[r2SCAN+rVV10] free-standing (011) slab of polar orthorhombic (Pca21) Hf0.5Zr0.5O2 with 8 cation layers, polar axis c, Hf and Zr in alternate planes, with 1 × (O replaced by N on the positive face and H⁺ added on the negative face) per 37 Å² cell (remark: not checked against measurements): cation interlayer relaxation Δd_7,8 vs. bulk (counted from the P+ surface) = -9.5 %